{"formula": "GaCuNiLa", "sg": "R3m, #160", "xc": "DFT-r2SCAN", "mean density of states in a window of roughly ±0.2 eV centred on EF [states/eV per atom]": 0.677, "mean carrier speed at the Fermi energy [10⁵ m/s]": 3.962}
{"formula": "Ge6Se5S", "sg": "Imm2, #44", "xc": "OFR2", "mean density of states in a window of roughly ±0.4 eV centred on EF [states/eV per atom]": 0.097}
{"formula": "FeNb2S6", "case": "sheet", "xc": "DFT-PBEsol", "electron work function [eV]": 5.64}
{"formula": "ScY2N3", "sg": "Immm, #71", "xc": "DFT-PBEsol", "remark": "doubtful: two programs disagree under PBEsol", "frequency of the lowest Γ-point optical mode (negative values denote imaginary frequencies) [cm⁻¹]": -75.33}
{"formula": "TaH2 (tantalum dihydride)", "case": "slab cut parallel to the (111) plane, t ≈ 10 Å, outermost H atoms replaced with N", "xc": "HSE12", "remark": "doubtful: the average over energy may be far from the value at the Fermi level itself, and can even change the other way", "mean density of states in a window of roughly ±0.2 eV centred on EF [states/eV per atom]": 0.327}
{"formula": "WMoSi2", "sg": "P4mm", "xc": "DFT-PBEsol", "frequency of the lowest Γ-point optical mode (negative values denote imaginary frequencies) [cm⁻¹]": 198.3}
{"formula": "InSbTe3", "sg": "Pnma, #62", "case": "2D sheet, 3L", "xc": "HSE06+D3(BJ)", "calculated Eg^dir [eV]": 1.220, "orientationally averaged effective hole mass (harmonic average) [m0]": 0.376}
{"formula": "ZnHgS2", "sg": "Pmc2_1, #26", "case": "(010) surface, 6.9 Å thick film", "xc": "TASK", "calculated Eg^dir [eV]": 2.271}
{"formula": "MoWS3Se", "sg": "Pmn2_1, #31", "xc": "r2SCAN+D3(BJ)", "calculated bandgap energy [eV]": 1.00}
{"formula": "In7GaSe8", "sg": "P3m1", "case": "neutral In-on-Se antisite (site 7 of 8), 48-atom cell", "xc": "r2SCAN+D3(BJ)", "average outward displacement of the defect's nearest neighbors [Å]": -0.126, "maximum displacement of a host atom from its unrelaxed position [Å]": 0.374}
{"formula": "Zn6S5Se", "sg": "C2", "case": "(100) surface, 5.7 Å film", "xc": "DFT-r2SCAN", "E_surf [J/m2]": 0.58}
{"formula": "CrInO2", "sg": "R-3m, #166", "case": "(11-20) surface, 9.0 Å thick film", "xc": "SevenNet-l3i5 (machine-learned potential)", "E_surf [J/m2]": 1.11}